Crystal  Space group  System  Method  Remark  Result  lab value
CsCl-type MgAu  -  -  PBEsol  -  length of lattice vector a 3.257 Å  a = 3.266 Å (CsCl type (B2))
ordered Ga$_{0.5}$Al$_{0.5}$P  P$\bar{4}$m2  -  LDA  -  length of lattice vector a 3.833 Å; lattice parameter c 10.84 Å; crystallographic density D$_{x}$ 3.309 g/cm^3; average nearest-neighbour interatomic distance 2.346 Å; average distance from P to its 4 nearest neighbors 2.347 Å  -
ordered Ge$_{0.125}$Si$_{0.875}$  Pm  -  PBEsol  -  length of lattice vector a 6.355 Å; lattice parameter b 3.845 Å; lattice parameter c 6.657 Å  -
Al2SbAs  R3m  -  r²SCAN  -  length of lattice vector a 4.193 Å; lattice parameter c 41.18 Å; crystallographic density D$_{x}$ 3.983 g/cm^3; average nearest-neighbour interatomic distance 2.529 Å; average distance from Al to its 4 nearest neighbors 2.572 Å  -
Ga$_{7}$Te$_{10}$  R32  Si$_{Ga}$ (site 1 of 3), 1-in-14 replacement  PBE  doubtful  length of lattice vector a 14.73 Å  -
FeSi-type CoSi  -  Ge$_{Si}$, 1-in-16 replacement  PBEsol  -  length of lattice vector a 4.399 Å; avg. dopant–NN distance (13 neighbors) 2.550 Å; volumetric strain based on volume per atom 0.814 %  -
PbCdSeTe  R3m  Br substituting for Te, 1 in 7  PBE  -  length of lattice vector a 4.381 Å; lattice parameter c 21.16 Å; avg. dopant–NN distance (6 neighbors) 3.249 Å; volumetric strain based on volume per atom 0.266 %  -
NbWS$_{4}$  P$\bar{6}$m2  P$_{S}$ (next to 3 Nb), 1-in-16 replacement  PBE+D3(BJ)  -  length of lattice vector a 3.225 Å; lattice parameter c 11.96 Å; avg. dopant–NN distance (3 neighbors) 2.448 Å; volumetric strain based on volume per atom -0.151 %  -
inverse spinel Mg2SnO4  Imma  Ga substituting for Mg (4-fold site), 1 in 8  PBE  -  length of lattice vector a 6.152 Å; lattice parameter b 6.302 Å; lattice parameter c 8.709 Å; avg. dopant–NN distance (4 neighbors) 1.952 Å; volumetric strain based on volume per atom 1.043 %  -
TiW$_{2}$TaSi$_{4}$  Pmm2  -  PBE  -  length of lattice vector a 3.019 Å; lattice parameter b 7.754 Å; lattice parameter c 5.211 Å  -
Ag2GaAlO4  P-3m1  -  PBE  -  length of lattice vector a 2.976 Å; lattice parameter c 12.45 Å; crystallographic density D$_{x}$ 6.548 g/cm^3; average nearest-neighbour interatomic distance 2.017 Å; separation of the closest pair of atoms 1.961 Å  -
Ga6AsSb5  Pm  -  PBEsol  -  length of lattice vector a 7.391 Å; lattice parameter b 4.279 Å; lattice parameter c 10.45 Å  -
Cd4Se3S  P-43m  Te substituting for S, 1 in 4  PBE  -  length of lattice vector a 6.175 Å; avg. dopant–NN distance (4 neighbors) 2.830 Å; volumetric strain based on volume per atom 2.043 %  -
ordered Si$_{0.5}$Ge$_{0.5}$  P$\bar{6}$m2  P$_{Ge}$, x_P = 4.17%  r²SCAN  -  length of lattice vector a 3.898 Å; lattice parameter c 6.445 Å; avg. dopant–NN distance (4 neighbors) 2.370 Å; volumetric strain based on volume per atom -0.534 %  -
CsO  Immm  N$_{O}$, 1-in-16 replacement  r²SCAN  -  length of lattice vector a 4.381 Å; lattice parameter b 6.440 Å; lattice parameter c 7.551 Å; mean distance between the dopant and the closest atom 1.374 Å; volumetric strain based on volume per atom 0.768 %  -
YGe$_{2}$SbTe$_{5}$  P3m1  Pb$_{Sb}$, x_Pb = 25%  rVV10  -  length of lattice vector a 4.333 Å; lattice parameter c 17.74 Å; avg. dopant–NN distance (6 neighbors) 3.260 Å; volumetric strain based on volume per atom 1.045 %  -
ordered In$_{0.5}$Ga$_{0.5}$P  Pmn2$_{1}$  Pb$_{Ga}$, -2.25% (001) epitaxial strain, dopant fraction 1/8  PBE  -  length of lattice vector a 3.953 Å; lattice parameter b 7.944 Å; lattice parameter c 5.968 Å; avg. dopant–NN distance (4 neighbors) 2.682 Å; volumetric strain based on volume per atom 2.058 %  -
YScGaN$_{3}$  P3m1  O$_{N}$ (next to 3 Ga and 3 Y), -3% (0001) epitaxial strain, dopant fraction 1/12  PBE  -  length of lattice vector a 3.170 Å; lattice parameter c 7.929 Å; avg. dopant–NN distance (6 neighbors) 2.319 Å; volumetric strain based on volume per atom 0.581 %  -
BN  F-43m  C substituting for N, 1 in 27  PBEsol  -  length of lattice vector a 3.614 Å; avg. dopant–NN distance (4 neighbors) 1.578 Å; volumetric strain based on volume per atom 0.562 %  -
GeSi2  P3m1  -  PBEsol  -  length of lattice vector a 3.903 Å; lattice parameter c 19.11 Å  -
WC-type VC  -  -  PBEsol  -  length of lattice vector a 2.806 Å; lattice parameter c 2.654 Å; crystallographic density D$_{x}$ 5.778 g/cm^3; average nearest-neighbour interatomic distance 2.094 Å; separation of the closest pair of atoms 2.094 Å  VC (Fm-3m): density 5700 kg/m³
Si$_{3}$CGe$_{2}$  P3m1  -  r²SCAN  -  length of lattice vector a 3.635 Å; lattice parameter c 18.31 Å  -
Ta$_{2}$NbIr  Fm$\bar{3}$m  -  r²SCAN  -  length of lattice vector a 6.440 Å  -
ZrTi3N4  C2/m  Pb substituting for Ti (site 1 of 2), 8.33% Pb  PBEsol  -  length of lattice vector a 10.17 Å; lattice parameter b 3.093 Å; lattice parameter c 5.379 Å; avg. dopant–NN distance (6 neighbors) 2.358 Å; volumetric strain based on volume per atom 4.457 %  -
Ga2AlAs2Sb  P3m1  Pb substituting for Ga (next to 1 As and 3 Sb), 1 in 8  PBE  -  length of lattice vector a 4.226 Å; lattice parameter c 10.38 Å; avg. dopant–NN distance (4 neighbors) 2.826 Å; volumetric strain based on volume per atom 3.504 %  -
ordered AlP$_{0.5}$As$_{0.5}$  R3m  Pb$_{Al}$ (next to 1 As and 3 P), -1.2% (0001) biaxial strain ({111} of the parent cubic lattice), 1 out of 14 replaced  PBEsol  -  length of lattice vector a 3.894 Å; lattice parameter c 19.76 Å; avg. dopant–NN distance (4 neighbors) 2.688 Å; volumetric strain based on volume per atom 1.622 %  -
Si$_{3}$C  P$\bar{4}$m2  P$_{Si}$ (next to 4 Si), doped with 8.33% phosphorus and biaxially strained by +1.2% in the (001) plane  PBEsol  -  length of lattice vector a 3.454 Å; lattice parameter c 4.907 Å; avg. dopant–NN distance (4 neighbors) 2.292 Å; volumetric strain based on volume per atom -1.270 %  -
FeB-type TiSi  Pnma  Sc substituting for Ti, 6.25% Sc  PBE  -  length of lattice vector a 6.579 Å; lattice parameter b 3.650 Å; lattice parameter c 5.028 Å; avg. dopant–NN distance (7 neighbors) 2.680 Å; volumetric strain based on volume per atom 1.212 %  -
ordered Hf$_{0.5}$Zr$_{0.5}$O$_{2}$  Pban  -  PBE  -  length of lattice vector a 5.102 Å; lattice parameter b 5.246 Å; lattice parameter c 5.103 Å; crystallographic density D$_{x}$ 8.114 g/cm^3; average nearest-neighbour interatomic distance 2.070 Å; average distance from Hf to its 4 nearest neighbors 2.086 Å  -
SnSi$_{5}$C$_{6}$  P3m1  N$_{C}$ (site 6 of 6), x_N = 5.56%  PBE  -  length of lattice vector a 3.160 Å; lattice parameter c 15.75 Å; avg. dopant–NN distance (4 neighbors) 2.036 Å; volumetric strain based on volume per atom -0.560 %  -
Li2HfWO6  R3  -  PBE  -  length of lattice vector a 5.207 Å; lattice parameter c 13.94 Å  -
Al$_{4}$B$_{4}$Sb$_{5}$As$_{3}$  P3m1  -  PBE  -  length of lattice vector a 3.904 Å; lattice parameter c 26.45 Å  -